Calculated properties

Calculations on rhombohedral ordered Ga0.5Al0.5Bi (R3m) with r2SCAN+rVV10 yield an elastic constant C11 of 84.7 GPa, an elastic constant C12 of 29.0 GPa, an elastic constant C13 of 23.4 GPa, an elastic constant C33 of 89.7 GPa, an elastic constant C44 of 22.3 GPa and an elastic constant C14 of -7.5 GPa.
Calculations on RbBaMnO4 (Pnma) with r2SCAN+U yield an elastic constant C44 of 14.4 GPa, an elastic constant C55 of 26.7 GPa and an elastic constant C66 of 27.4 GPa.
Calculations on monoclinic C6H9BBr3P (P21/c) with HSE yield a calculated smallest valence-to-conduction band separation at the same k-point of 5.01 eV and a calculated band gap in the presence of spin-orbit coupling of 4.96 eV.
Calculations on YAu11Ga (C2/m) with r²SCAN yield a worst-axis ρ0λ of 20.2 ×10⁻¹⁶ Ω m².